{"compound": "alpha-UO3", "space_group": "#164", "system": "(10-10) facet, t_film = 13.0 Å", "method": "HSE06 hybrid DFT", "electron affinity (EA) [eV]": 5.3}
{"compound": "Hf4ZrS8Te2", "system": "neutral Zr-on-Hf antisite (5-fold site) in a sheet, 30-atom cell", "method": "r2SCAN meta-GGA", "electron affinity (EA) [eV]": 5.0}
{"compound": "Tl2HSBr", "system": "(100)-oriented film, ca. 12 Å thick, in the ordered crystal's own setting, outermost Tl sites occupied by In", "method": "r2SCAN meta-GGA", "electron affinity (EA) [eV]": 3.0}
{"compound": "InZnCsP2", "space_group": "#12", "system": "(110) facet, t_film = 11.9 Å", "method": "r2SCAN+D3(BJ)-ATM", "electron affinity (EA) [eV]": 2.2}
{"compound": "Al2Ga3NP4", "space_group": "#8", "system": "(010) facet, t_film = 7.5 Å", "method": "GGA-PBEsol", "electron affinity (EA) [eV]": 4.1}
{"compound": "InGa2AsSb2", "space_group": "Cm", "system": "(010) surface, 4.3 Å film", "method": "GAM", "electron affinity (EA) [eV]": 3.7}
{"compound": "wolframite-type MoNiO4", "space_group": "#13", "system": "(001) facet, t_film = 9.7 Å", "method": "DFT-LDA", "remark": "not the ground state", "electron affinity (EA) [eV]": 6.6}
{"compound": "orthorhombic BeSiN2", "space_group": "#33", "system": "(010) facet, t_film = 14.4 Å", "method": "rSCAN", "electron affinity (EA) [eV]": 2.7}